Simulation summary

r²SCAN+U run on ScTaO₄ (scandium tantalum oxide) in Cmmm, #65 finished: magnetic moment = 0.00 μB/atom
r²SCAN+rVV10 run on ScAsTe3 in Pnma finished: magnetic moment = 0.00 μB/atom
r²SCAN+rVV10 run on Sm₁₂Ni₂₇Sb₂₀ (samarium nickel antimonide) in Pmm2, #25 (remark: 4f moments left out) finished: magnetic moment = 0.00 μB/atom
r²SCAN+rVV10 run on KMoSbO5 in P21/c finished: magnetic moment = 0.00 μB/atom
r²SCAN+rVV10 run on KMoO₃ (potassium molybdenum oxide) in Pm3̄m, #221 (remark: the magnetic order is undecided) finished: magnetic moment = 0.03 μB/atom
DFT-r2SCAN run on Mg₃CrV₂F₁₂ (magnesium chromium vanadium fluoride) in P1̄, #2 finished: magnetic moment = 0.00 μB/atom
DFT-r2SCAN run on Lu₂CN in P4/mmm, #123 finished: magnetic moment = 0.00 μB/atom
DFT-r2SCAN run on ScAu2Sn in Fm-3m finished: magnetic moment = 0.00 μB/atom
DFT-r2SCAN run on Mg3Rh4Al in Im-3m finished: magnetic moment = 0.00 μB/atom
r²SCAN+rVV10 run on Ta₂W₃Ge₂Si₈ in P4/nmm, #129 finished: magnetic moment = 0.00 μB/atom
rev-vdW-DF2 run on ZnHf₂N₂S₂ in R3̄m, #166 finished: magnetic moment = 0.00 μB/atom
r²SCAN+rVV10 run on Cu2ZnNiTe4 in I-42m finished: magnetic moment = 0.00 μB/atom